free-standing 1H-WSe2 monolayer with one top-face Se monovacancy and a single Ne atom on the sheet, in its well within the opening by HSE06-D3(BJ) on r2SCAN+rVV10 geometries (remark: new bonds form within the sheet) => computed gap between the filled and empty levels at Γ (in a periodic sheet of 80 atoms) 1.08 eV
thermal ALD of Al3Sc on Al/Sc-terminated Al3Sc(111) from Sc(MeCp)3, then Al(CH3CH(CH2)CH3)3, doses: 10 Pa for 2 s then 100 Pa for 10 s, with 5 s purges by a mean-field microkinetic model on optB88-vdW//rev-vdW-DF2 (worse than guessing on published processes) (remark: this model missed its lab check; growth from the precursor alone may be false; the precursor already loosens a ligand as it lands; the model has no sink for the precursor's carbon, so any that stays limits growth; no growth of Al3Sc, with solid C favoured; that may be false, as this functional puts deposition too far uphill; not yet steady) => net Al growth per cycle (300 °C) 0.092 atoms/nm²
clean Si(001)-(2×1) surface, reaction SiHCl3(g) → SiCl3* + H* (dissociative adsorption) at facing atoms of two dimer rows (bare Si and bare Si), 2.36 nm² cell by transition-state theory on HSE06-D3(BJ)//r2SCAN+rVV10 (remark: r2SCAN+rVV10 missed its lab check on barriers; a bare dimer is flat rather than buckled in some state; a spin crossing wasn't calculated) => log10 of the rate of crossing the barrier in s⁻¹ (from the gas at 1 Torr, per free site, 400 °C) -0.8, log10 of the rate of crossing the barrier in s⁻¹ (from the gas at 1 Torr, per free site, 600 °C) -0.1, log10 of the rate of crossing the barrier in s⁻¹ (from the gas at 1 Torr, per free site, 800 °C) 0.4, log10 of the rate of crossing the barrier in s⁻¹ (from the gas at 1 Torr, per free site, 1000 °C) 0.8, log10 of the rate constant of crossing the barrier in s⁻¹ (from the adsorbed state, 400 °C) 6.0, log10 of the rate constant of crossing the barrier in s⁻¹ (from the adsorbed state, 600 °C) 7.5
interface model of orthorhombic Hf0.5Zr0.5O2(100) on a-Al2O3, O atom (bonded to 1 Al at 1.76 Å, 1 Hf at 2.09 Å and 1 Zr at 2.12 Å; 5.1 Å from the defect's centre; 0.1 Å into the orthorhombic Hf0.5Zr0.5O2 from the interface) at interstitial O (charge 0; 4.1 Å into the amorphous Al2O3 from the interface) in a stack by HSE06 ΔSCF (remark: atoms' shifts narrowly missed their lab check; one small model of the interface; the alloy is an ordered stand-in; a lower structure may be missing) => core-level O 1s binding-energy shift (relative to the mean line inside the orthorhombic Hf0.5Zr0.5O2 without the defect) 0.04 eV
α-cristobalite SiO2(101) with 4.9 single silanols per nm², reaction O-WF5* + H2S → O-WF4(SH)* + HF (co-reactant's ligand exchange; following O-H* + WF6 → O-WF5* + HF; the grafted W is bonded to one O of the surface), 1.63 nm² cell by r2SCAN+rVV10 (remark: not checked against measurements) => adsorption energy before reaction (negative if bound) -0.42 eV, reaction energy (from the separated reactants to the separated products) 0.67 eV, reaction energy (from the separated reactants to the separated products, at the best site found) 0.56 eV, reaction energy (from the separated reactants to the adsorbed products, before desorption) 0.14 eV, desorption energy of the gaseous product 0.53 eV
reaction Ti(CH3CH(CH3)O)2* → Ti(CH3CH(CH2)O)(CH3CH(CH3)O)* + H* on Si/Ti-terminated Ti5Si3(0001) by optB88-vdW//rev-vdW-DF2 (remark: the same calculation in rev-vdW-DF2 missed its lab check; the program warned about an electronic state) => activation barrier from the adsorbed reactant 0.60 eV
clean C54-TiSi2(001), C atom (bonded to 3 H and O) of intact adsorbed SiMe3(OMe), coverage 0.64 per nm² by PBEsol ΔSCF on r2SCAN+rVV10 geometries (remark: not checked against measurements; the thin slab distorts; the surface is metastable, as it has a lower form; at best metastable, as a reacted form is lower; a bond of the surface opens) => core-level C 1s binding-energy shift (relative to C bonded to 3 H and O in gaseous SiMe3(OMe), after adding the adsorbate-free surface's work function) -1.32 eV
tantalum diffusion in bulk face-centered cubic rhodium by r2SCAN (remark: this method missed its lab check) => activation energy including any defect formation 3.71 eV